DFT results

[DFT (r2SCAN)] BeHg2ZnTe4 in #160, +2.4% (10-10) biaxial strain: a = 4.352 Å, c = 44.72 Å, density = 6.554 g/cc, avg. NN distance rNN = 2.664 Å, distance from tellurium to the closest atom in its first coordination shell = 2.468 Å, longest Te bond length in the first coordination shell = 2.843 Å